Simulation summary

| Formula | Symmetry | Functional | Absolute value of eQV_zz/h at the copper nucleus [MHz] | Maximum copper nuclear quadrupole resonance (NQR) frequency [MHz] | Principal component of the electric field gradient at the actinium site [×10²¹ V/m²] | η$_{Q}$(Ac) |
|---|---|---|---|---|---|---|
| Rb$_{2}$Cu$_{3}$AcF$_{12}$ | R$\bar{3}$m | r2SCAN | 73.1 | 36.6 | 26.6 | 0.00 |